DFT results

crystal & symmetry & method & shear modulus [GPa] & Young's modulus [GPa] \\
\hline
hexagonal CeZnSi & P6$_3$/mmc & r2SCAN meta-GGA & 62 & 145 \\